With DFT-r2SCAN, we obtain for BiCu3S4 (space group I-42m) an elastic modulus c11 of 94.8 GPa, an elastic modulus c12 of 65.5 GPa, an elastic modulus c13 of 65.3 GPa, an elastic modulus c33 of 90.5 GPa, an elastic modulus c44 of 24.6 GPa and an elastic modulus c66 of 22.2 GPa. Calculations on Ca6RhGa2 (space group P-62m) with DFT-r2SCAN yield an elastic modulus c11 of 54.1 GPa, an elastic modulus c12 of 23.4 GPa, an elastic modulus c13 of 27.3 GPa, an elastic modulus c33 of 55.5 GPa and an elastic modulus c44 of 25.3 GPa. With DFT-r2SCAN, we obtain for hexagonal soda ash (remark: elastically unstable) an elastic modulus c11 of 124 GPa, an elastic modulus c12 of 45.5 GPa, an elastic modulus c13 of 28.8 GPa, an elastic modulus c33 of 52.1 GPa and an elastic modulus c44 of -36.1 GPa. Calculations on V2Rh2C (space group R-3m) with DFT-r2SCAN yield an elastic modulus c11 of 441 GPa, an elastic modulus c12 of 128 GPa, an elastic modulus c13 of 158 GPa, an elastic modulus c33 of 473 GPa, an elastic modulus c44 of 92.2 GPa and an elastic modulus c14 of 18.4 GPa. With DFT-r2SCAN, we obtain for Nd2MoC2 (space group P42/mnm) an elastic modulus c11 of 241 GPa, an elastic modulus c12 of 78.9 GPa, an elastic modulus c13 of 88.6 GPa, an elastic modulus c33 of 182 GPa, an elastic modulus c44 of 66.4 GPa and an elastic modulus c66 of 79.8 GPa. With DFT-r2SCAN, we obtain for MnSiB (space group P21/m) an elastic modulus c46 of -21.2 GPa. Calculations on Ba2PtO3 (space group Immm) with DFT-r2SCAN yield an elastic modulus c44 of 42.2 GPa, an elastic modulus c55 of 35.5 GPa and an elastic modulus c66 of 40.6 GPa. Calculations on C18H13NO (space group C2/c) with r2SCAN+rVV10 yield an elastic modulus c46 of -2.7 GPa. With r2SCAN+rVV10, we obtain for NaInI4 (space group P21/c) an elastic modulus c44 of 5.3 GPa, an elastic modulus c55 of 5.7 GPa, an elastic modulus c66 of 4.9 GPa, an elastic modulus c15 of 1.4 GPa, an elastic modulus c25 of -0.3 GPa and an elastic modulus c35 of 0.2 GPa. Calculations on CuPd3Te6 (space group R3) with DFT-r2SCAN yield an elastic modulus c15 of 3.5 GPa. Calculations on Sr2NiPt2 (space group Immm) with DFT-r2SCAN yield an elastic modulus c44 of 24.4 GPa, an elastic modulus c55 of 20.6 GPa and an elastic modulus c66 of 51.4 GPa. Calculations on gallium sesquisulfide (Ga2S3) (space group R-3m) with r2SCAN+rVV10 yield an elastic modulus c11 of 155 GPa, an elastic modulus c12 of 63.5 GPa, an elastic modulus c13 of 13.1 GPa, an elastic modulus c33 of 41.6 GPa, an elastic modulus c44 of 13.9 GPa and an elastic modulus c14 of 3.2 GPa.